Calculated properties

[r²SCAN] NaLi2Bi3S6 (C2/m, no. 12): nearest-neighbour bond length d(Li–S) = 2.68 angstrom, nearest-neighbour bond length d(Bi–S) = 2.73 angstrom, nearest-neighbour bond length d(Na–S) = 2.85 angstrom
[r²SCAN] Cu5Ge4 (C2, no. 5): shortest Cu–Cu distance = 2.41 angstrom, nearest-neighbour bond length d(Cu–Ge) = 2.42 angstrom
[r2SCAN+U] CsK2CeBr6 (P21/c, no. 14): nearest-neighbour bond length d(Ce–Br) = 2.89 angstrom, nearest-neighbour bond length d(K–Br) = 3.26 angstrom, nearest-neighbour bond length d(Cs–Br) = 3.44 angstrom
[r²SCAN] Y2Co4InGe3 (P-4m2, no. 115): nearest-neighbour bond length d(Co–Ge) = 2.34 angstrom, nearest-neighbour bond length d(Co–In) = 2.55 angstrom, nearest-neighbour bond length d(Y–Co) = 3.05 angstrom
[r²SCAN] LaBiO4 (I41/a): nearest-neighbour bond length d(Bi–O) = 2.02 angstrom, nearest-neighbour bond length d(La–O) = 2.48 angstrom
[r²SCAN] CuTaO3F (P-1, no. 2): nearest-neighbour bond length d(Ta–O) = 1.78 angstrom, nearest-neighbour bond length d(Cu–O) = 1.85 angstrom, nearest-neighbour bond length d(Cu–F) = 2.00 angstrom
[r2SCAN+rVV10] Ba2Au3SnSb4 (P-4m2, no. 115): nearest-neighbour bond length d(Au–Sb) = 2.74 angstrom, nearest-neighbour bond length d(Sn–Sb) = 2.90 angstrom, nearest-neighbour bond length d(Ba–Sb) = 3.65 angstrom
[r²SCAN] Na3Tm2ScSe6 (C2/m, no. 12): nearest-neighbour bond length d(Sc–Se) = 2.74 angstrom, nearest-neighbour bond length d(Tm–Se) = 2.82 angstrom, nearest-neighbour bond length d(Na–Se) = 2.98 angstrom
[r²SCAN] HfZr2Bi (I-4): nearest-neighbour bond length d(Hf–Bi) = 2.94 angstrom, nearest-neighbour bond length d(Zr–Bi) = 2.98 angstrom
[r²SCAN] TaNb6Al (Cmmm, no. 65): nearest-neighbour bond length d(Ta–Nb) = 2.80 angstrom, shortest Nb–Nb distance = 2.84 angstrom, nearest-neighbour bond length d(Nb–Al) = 2.85 angstrom
[r²SCAN] Au2RhIn (P4/mmm, no. 123): shortest Au–Au distance = 2.82 angstrom, nearest-neighbour bond length d(Rh–In) = 2.82 angstrom
[r2SCAN+rVV10] C16H10N4O4 (P-1, no. 2): nearest-neighbour bond length d(C–H) = 1.08 angstrom, nearest-neighbour bond length d(C–N) = 1.15 angstrom, nearest-neighbour bond length d(C–O) = 1.21 angstrom, shortest C–C distance = 1.38 angstrom
[r2SCAN+rVV10] AgPd3Te6 (R3, no. 146): nearest-neighbour bond length d(Pd–Te) = 2.70 angstrom, nearest-neighbour bond length d(Ag–Te) = 2.77 angstrom
[r2SCAN+U] NbVMoO6 (C2/c): nearest-neighbour bond length d(Nb–O) = 1.94 angstrom, nearest-neighbour bond length d(V–O) = 1.99 angstrom, nearest-neighbour bond length d(Mo–O) = 2.03 angstrom
[r2SCAN+rVV10] Gd2H2ICl3 (P3m1, no. 156): nearest-neighbour bond length d(Gd–H) = 2.22 angstrom, nearest-neighbour bond length d(Gd–Cl) = 2.81 angstrom, nearest-neighbour bond length d(H–Cl) = 2.82 angstrom, nearest-neighbour bond length d(H–I) = 3.08 angstrom
[r2SCAN+rVV10] CsRb3Th2Te6 (C2/m): nearest-neighbour bond length d(Th–Te) = 2.97 angstrom, nearest-neighbour bond length d(Rb–Te) = 3.46 angstrom, nearest-neighbour bond length d(Cs–Te) = 3.63 angstrom